At the HSE06 ΔSCF on r²SCAN geometries level, a Zn atom (with a share of the trapped electrons; neighbours O at 1.93, 1.94 and 2.03 Å; nearest metal In at 2.64 Å; 1.99 Å from the defect) at an O vacancy holding one H (charge -1; as H on metal; the missing O was bonded to 1 In, 1 Ga and 1 Zn; nearest metals In at 2.0 Å, Zn at 2.0 Å, Ga at 2.0 Å, Ga at 3.0 Å and Zn at 3.7 Å) in low-density a-InGaZnO4 (ρ = 4.75 g/cm³) (remark: not checked against measurements; a learned potential made the glass; it may ionize in a larger cell; metals trap two of the electrons, and in HSE06 such forms are almost never as stable as charge +1; without the cell's charged background, about 0.2 eV higher per unit of positive charge) shows a core-level Zn 2p binding-energy shift (relative to its element's mean in the defect-free film) of -0.98 eV.